Simulation summary

Calculations on a (110) slab of cubic Cr1 Ga2 Ir1 [Fm-3m] (4.3 Å film) with r²SCAN yield a net magnetic moment μ of 1.03 Bohr magnetons per atom.

Calculations on Fe4Pt5Pd [P4/mmm] with r2SCAN+SOC yield a DOS within ~0.4 eV of EF of 0.701 states/eV per atom, a max. atomic spin moment ms of 3.276 μ_B and a largest single-atom μ_orb (magnitude) of 0.060 μ_B.

With HSE06, we obtain for a (001) slab of tetragonal As1 Ni1 Zn1 [P4/nmm] (22.1 Å film) a DOS within ~0.2 eV of EF of 0.363 states/eV per atom.

With PET-OMAD-S (machine-learned potential), we obtain for ScNbSi [P4/nmm] an average volume per atom of 18.1 Å3/atom.

Calculations on Zn substituting for Al (site 1 of 2) in Ga3Al2BAs6 [P1] (1 in 4) with PET-MAD-S 1.6+D3(BJ) (machine-learned potential) yield an energy of substitution of 0.86 eV.

With SevenNet-0 (machine-learned potential), we obtain for a (100) slab of orthorhombic Au1 Ir1 La3 [Cmcm] (8.3 Å film) a specific surface energy of 0.63 J/m².

With BEEF-vdW, we obtain for the (110) surface of Sc5CoAg4 [P4/mmm] (9.2 Å film) a workfunction of 3.70 eV.

Calculations on a (11-20) slab of trigonal C4 Mo1 Si1 W2 [P3m1] (6.2 Å film) with r²SCAN (remark: doubtful: the cells may differ in a second way, such as a distortion that only some of them made, so their differences needn't come from the stated change) yield a DOS within ~0.2 eV of EF of 0.310 states/eV per atom.

With r²SCAN, we obtain for a vanadium dopant on a Ti site in hexagonal Al3 Fe1 Si2 Ti3 [P-62m] (16.7% V) (remark: doubtful: the average over energy may be far from the value at the Fermi level itself, and can even change the other way) a DOS within ~0.4 eV of EF of 0.674 states/eV per atom.

Calculations on monoclinic As4 Re1 Rh3 [Pm] with HSE06 yield a calculated VBM–CBM gap of 0.00 eV.

Calculations on Si6CSn5 [C2] with SevenNet-0 (machine-learned potential) yield an isotropic shear modulus μ (Hill approximation) of 21.98 GPa, an E_VRH of 59.05 GPa, a maximum zone-centre vibrational frequency of the computational cell of 544.2 1/cm, a Poisson's ratio (Hill) of 0.344, an isotropic aggregate VP of 4.504 km/s and a polycrystalline transverse sound velocity of 2.199 km/s.

Calculations on D019 Fe₃Sn with PBEsol+DMFT yield a largest lasting magnetic moment of any d shell in the paramagnetic regime of 1.896 μ_B and a maximum equal-time d-shell moment of 2.385 μ_B.